| Compound | Symmetry | Functional | Computed energy band gap [eV] |
|---|---|---|---|
| AuCuIn4Sc6 | I4/mmm, #139 | HSE12 | 0.00 |